First-principles data

| Crystal | System | Functional | Remark | Forward activation barrier from the adsorbed reactant [eV] |
|---|---|---|---|---|
| N2O* → N2* + O* step on the (111) facet of Rh precovered with 1.3 hfac per nm² | 1.57 nm² cell, hfac: hexafluoroacetylacetonate | RPBE//rev-vdW-DF2 | the reactant is unbound in this method, so this means little | 0.10 |
| CHCHCCHC(ads) → CHCCHC(ads) + CH(ads) on Ir(100) | - | RPBE//rev-vdW-DF2 | - | 1.24 |
| RuCl2(CO)3* → RuCl(CO)3* + Cl* on Ru(0001) precovered with 3.9 CH3/nm² | 1.02 nm² cell | r2SCAN+rVV10//rev-vdW-DF2 | the same calculation in rev-vdW-DF2 missed its lab check on clean surfaces' barriers; it may split as it lands | 0.11 |
| the reaction AlCpCl2* → AlCpCl* + Cl* on Al/Ru-terminated RuAl(110) | - | RPBE//rev-vdW-DF2 | an adsorbate's ring lies on the surface, and has nearly left its metal; the top lies below the separated reactants or products | 0.22 |
| SiH4* decomposition to SiH3* and H* on the (321) face of molybdenum carrying 1.8 acetylacetonate groups per square nanometer | 1.67 nm² cell, acac: acetylacetonate | r2SCAN+rVV10//rev-vdW-DF2 | the same calculation in rev-vdW-DF2 missed its lab check on clean surfaces' barriers; an adsorbed state may be short-lived; it may split as it lands; the layer has a lower arrangement that the search missed | 0.06 |